Compound, System, Theory, Remark, Result
low-cristobalite SiO2(101) (single-silanol coverage: 4.9 nm⁻²), "band of the Si-O stretch of O bonded to La and Si (the higher in wavenumber of 2 such; one mode per cell) at the reacting site before the step La-O-H* + HfCl4 → La-O-HfCl3* + HCl (earlier: LaCp3 binds at O-H and loses Cp as CpH, then H2O replaces the grafted group's Cp with OH, releasing CpH (twice)), computational cell 1.6 nm² in area", PBEsol, "such values missed their lab check in r2SCAN+rVV10; other bonds also changed, which the equation doesn't show", harmonic frequency 1061 cm⁻¹
clean Ru(0001), "loss peak (mostly the C-O stretch of CO bonded to Ru) in the infrared difference spectrum (after less before, reacting groups only, field normal to the surface, 20 cm-1 line width) of the step W(CO)5* → W(CO)4* + CO* (earlier: W(CO)6 dissociates at its bond to CO), computational cell 1.0 nm² in area", r²SCAN+rVV10, such values missed their lab check in r2SCAN+rVV10; the product may have lower forms, harmonic frequency 2007 cm⁻¹
ferroelectric orthorhombic HfO2, "Si substituting for Hf paired with C substituting for O (Si_Hf–C_O), charge -2, at a 4-fold site of O, C1 symmetry, local vibrational mode: the 2nd highest of 2", RPBE at r²SCAN's lattice, "its lab check passed, but had no case like this; may lie within the host's longitudinal optical band", harmonic vibrational frequency 787 cm⁻¹
β-Si3N4(0001) with 6.0 NH2 and 6.0 NH per nm², "band of the scissor of NH2 bonded to Hf (2 modes per cell) at the reacting site after the step N-Hf(NH2)(NMe2)2* + NH3 → N-Hf(NH2)2(NMe2)* + HNMe2 (earlier: Hf(NMe2)4 binds at N-H and loses NMe2 as HNMe2, then NH3 replaces the grafted group's NMe2 with NH2, releasing HNMe2), 1.5 nm² cell", rev-vdW-DF2, such values missed their lab check in r2SCAN+rVV10; the product may have lower forms, harmonic vibrational frequency (intensity-weighted average) 1496 cm⁻¹
clean Ir(111), "band of the bend of SiH bonded to three Ir (the lower in wavenumber of 2 such; one mode per cell) at the reacting site after the step SiH2Cl* → SiH2* + Cl* (earlier: SiH2Cl2 dissociates at its bond to Cl), computational cell 1.0 nm² in area", rev-vdW-DF2, "such values missed their lab check in r2SCAN+rVV10; one H had left the Si atom beforehand, which the equation doesn't show; the product may have lower forms", harmonic frequency 498 cm⁻¹
"Si(100)-(2×1), with one H on each dimer atom", "band of the C-C stretch of CH2 bonded to C and Si (mixed with the C-C stretch of CH3 bonded to C; rock of CH3 bonded to C; the lower in wavenumber of 2 such; one mode per cell) at the reacting site after the step Si-H* + Si(nPr)Cl3 → Si-Si(nPr)Cl2* + HCl, 1.2 nm² cell", rev-vdW-DF2, the product may have lower forms, harmonic frequency 884 cm⁻¹
OH-terminated amorphous InGaZnO4 (6.9 OH nm⁻²), "band of the rock of CH2 bonded to C and N (mixed with the rock of CH3 bonded to C; the higher in wavenumber of 2 such; one mode per cell) at the reacting site before the step O-H* + O-SiH2(NEt2)* → (O)2SiH2* + HNEt2 (earlier: SiH2(NEt2)2 binds at O-H and loses NEt2 as HNEt2), computational cell 1.2 nm² in area", r²SCAN+rVV10, "such values missed their lab check in r2SCAN+rVV10; one small patch, and a learned potential made the glass", harmonic frequency 1223 cm⁻¹
"AlN(10-10), with one OH on each top Al and one H on each top N", "band of the bend of OH bonded to Al and Hf (the higher in wavenumber of 2 such; one mode per cell) at the reacting site after the step O-H* + Hf(NMe2)4 → O-Hf(NMe2)3* + HNMe2, 0.9 nm² cell", r²SCAN+rVV10, noisy force constants; the product may have lower forms, harmonic frequency 1043 cm⁻¹
"α-Al2O3(0001) (hydroxylated, bridging OH: 15.3 nm⁻²)", "band of the antisymmetric Hf-O stretch of OH bonded to Hf (mixed with the bend of OH bonded to Hf; the higher in wavenumber of 2 such; one mode per cell) at the reacting site before the step O-H* + O-Hf(OH)3* → (O)2Hf(OH)2* + H2O (earlier: HfCl4 binds at O-H and loses Cl as HCl, then H2O replaces the grafted group's Cl with OH, releasing HCl (three times)), computational cell 1.4 nm² in area", rev-vdW-DF2, such values missed their lab check in r2SCAN+rVV10, harmonic frequency 578 cm⁻¹